Computed values

[ωB97X-D3(BJ)] gas-phase ligand exchange MoO2(acac)2 + AlCl3 → MoO2(acac)Cl + Al(acac)Cl2, acac: acetylacetonate: r(Mo–O) of the reacting bond in the first reactant = 2.00 Å, Mo-O Mayer BO (reacting bond, reactant 1) = 0.95, Hirshfeld stockholder charge of the first reactant's molybdenum atom = 0.93 e, R_Al–Cl (reacting bond in reactant 2) = 2.07 Å, Mayer bond order (MBO) of the reactive Al–Cl bond in the second reactant = 1.27, Hirshfeld charge on Al in the second reactant = 0.54 e
[ωB97X-D3(BJ)] protonolysis reaction MoF₆ + CH₃C(O)OH → Mo(CH₃C(O)O)F₅ + HF in the gas phase: r(Mo–O) for the bond formed in the first product = 1.81 Å, Mo–O Mayer bond order in the first product (new bond) = 1.09, partial atomic charge (Hirshfeld) on Mo in product 1 = 1.11 e, length of the new hydrogen–fluorine bond in the second reaction product = 0.93 Å, Mayer bond order of the second product's new hydrogen–fluorine bond = 0.97